Calculated properties

Pd in place of one Co atom in the top plane of the ferromagnetic Co(0001) surface was studied in rev-vdW-DF2, where its height of Pd relative to the top atomic plane of the clean surface equals 0.25 angstrom, its off-centre displacement of the palladium atom equals 0.25 angstrom, its minimum Pd–Co interatomic distance equals 2.53 angstrom, its q_Bader(Pd) equals -0.43 e, its slab magnetic moment change equals -1.2 μB and its largest shift in a host atom's position equals 0.04 angstrom. Within rev-vdW-DF2, Pd in place of one Al atom 4.3 Å below the Al/Rh-terminated RhAl(110) surface is found to have a height of Pd relative to the top atomic plane of the clean surface of -4.30 angstrom, an off-centre displacement of the palladium atom of 0.01 angstrom, a minimum Pd–Rh interatomic distance of 2.64 angstrom, a minimum Pd–Al interatomic distance of 2.93 angstrom, a q_Bader(Pd) of -0.36 e and a largest shift in a host atom's position of 0.11 angstrom.